{"formula": "FePt", "sg": "No. 166", "measured": "FePt (L1_0, P4/mmm): saturation moment per atom 1.7 μB (approximate value, magnetometry)", "xc": "PBEsol", "net spin moment [μB/atom]": 1.57}
{"formula": "SnBiSbTe4", "case": "atomically thin sheet", "xc": "PBEsol", "electron affinity χ [eV]": 4.46}
{"formula": "fcc Ni(111) surface", "case": "4.1 Å thick", "xc": "r2SCAN", "net spin moment [μB/atom]": 0.74}
{"formula": "K2Se3", "sg": "No. 36", "xc": "PBE", "enthalpy of formation [eV atom⁻¹]": -0.81}
{"formula": "cooperite (PtS)", "case": "P incorporated on the S sublattice, 1-in-16 doping, with -1% equibiaxial strain parallel to (001)", "xc": "PBEsol", "substitution energy E_sub [eV]": 0.52}
{"formula": "NbWS2Se2", "sg": "P-6m2", "xc": "PBE+D3(BJ)", "lattice parameter along the a axis [angstrom]": 3.273, "c-axis lattice parameter [angstrom]": 12.39}
{"formula": "ZnSnCTe(11-20) surface", "sg": "No. 160", "case": "5.7 Å thick", "xc": "PBEsol", "specific surface energy [J/m2]": 0.41}
{"formula": "In2Ga3P5(11-20) surface", "sg": "No. 160", "case": "5.9 Å thick", "xc": "LDA", "electron affinity χ [eV]": 5.02}